Computed values

crystal, symmetry, system, functional, remark, result
first intermediate in the aqueous cleavage of the Ge-Ge bond of Ge(SiH3)2(OH)-GeH3 (a cluster model of SiGe) by HF2⁻, -, "3 further explicit waters, etchant at 1 mol/L, direct path with no adduct; at this point: with the bond broken and a new group on the center", B3LYP-D4/C-PCM, -, interatomic distance r(Ge-Ge) for the bond to the departing group 3.888 Å; Ge-F bond length (entering group) 1.842 Å; angle subtended at the central atom by the added group and the leaving group 174 °
surface reaction BH₂OC(CF₃)(CHC(CF₃)(O))(ads) → hfac(ads) + BH₂(ads) on Rh(211), -, hfac: hexafluoroacetylacetonate, optB88-vdW//rev-vdW-DF2, not checked against measurements, "reaction energy relative to isolated adsorbed species, without coadsorbate interactions 0.19 eV"
polar orthorhombic (Pca21) ZrO2 with La on 12.5% of the cation sites and F on 6.25% of the anion sites, -, "stress-free, one quasi-random Zr28La4O60F4 cell", r²SCAN+rVV10, -, "mean static dielectric constant at fixed strain 25.4; static dielectric tensor component ε_11 at fixed strain, with 1 along the long axis a 21.9; b-axis static k value at fixed strain 26.3; ε_c at fixed strain (static, polar axis) 28.0"
oxygen vacancy in amorphous In–Ga–Zn–O (In:Ga:Zn = 1:1:2), -, "averaged across samples, E_F at the CBM, relative to half the O₂ energy", HISS, a learned potential made the glass; not checked against measurements, "formation energy of the most stable site plus percolation barrier for migration, charge +2 4.85 eV"
α-Al2O3, R-3c, "S on O's site, net spin 0 μB at charge +2 and 1 μB at charge +1", r²SCAN + one-dimensional multiphonon theory with HSE06 coupling, "one charge is never the lowest (negative U); a lower electronic state was found; one vibration describes it poorly; other routes probably dominate; such values missed their lab check badly, and real capture can be far faster", electron capture cross section by direct multiphonon emission at 300 K for the defect in charge state +2 2.6e-22 cm²
adsorbed-state conversion of Ti(NH₃)I₂ into Ti(NH₂)(HI)I on (100)-oriented TiN with nitrogen/titanium surface termination, -, -, rev-vdW-DF2, this method puts whole depositions too far uphill, "reaction energy relative to isolated adsorbed species, without coadsorbate interactions 1.14 eV"
magnesium-doped wurtzite ZnO (66.7% of cation sites), -, "(0001)-oriented film at -2% biaxial strain, single Mg₃₂Zn₁₆O₄₈ special quasirandom structure", r²SCAN+rVV10, not checked against measurements, static relative permittivity ε_r normal to c at constant strain 6.03; ε_33^S (static) 6.82
low-density non-crystalline InGaZnO₄ (mass density 4.75 g/cm³), -, "O atom (bonded to 3 In; 2.66 Å from the defect) at an O vacancy holding one H (charge -1; as H on metal; the missing O was bonded to 3 In; nearest metals In at 1.6 Å, In at 1.9 Å, In at 2.1 Å, Zn at 3.0 Å and Zn at 3.3 Å)", r2SCAN, "not checked against measurements; a learned potential made the glass; it may ionize in a larger cell; metals trap two of the electrons, and in HSE06 such forms are almost never as stable as charge +1; without the cell's charged background, about 0.2 eV higher per unit of positive charge; with the core hole its sign may differ", "initial-state ΔBE(O 1s) vs. the O mean in the defect-free film -0.76 eV; ΔE_B(O 1s, initial state) with respect to the same site in the defect-free cell -0.18 eV"